Calculated properties

compound  case  method  remark  result
bare (110) face of molybdenum  MoOCl4 adsorbed on a full inhibitor layer of bis(dimethylamino)dimethylsilane (bound by SiMe2(NMe2)2 → SiC6H17N2* + ½ H2; 2.0 per nm²), 1.54 nm² surface unit cell, gas-phase pressure of 10 Pa  transition-state theory on optB88-vdW//r²SCAN+rVV10  not checked against measurements; the adsorbed precursor is ionized, so this holds only at about one per cell; with estimated vibrations  lg θeq for molecular adsorption at 400 °C, with no reactions considered 0.0
a-SiO2 (4.1 OH/nm²)  HfCl4 adsorbed on a full inhibitor layer of HCOOH (bound by HCOOH + OH* → CHO2* + H2O; 4.1 per nm²), less one molecule per cell,, 1.45 nm² surface unit cell, gas-phase pressure of 10 Pa  transition-state theory on optB88-vdW//r²SCAN+rVV10  not checked against measurements; one patch of a glass that a learned potential made; the slab has a lower form; with estimated vibrations  lg θeq for molecular adsorption at 250 °C, with no reactions considered -3.5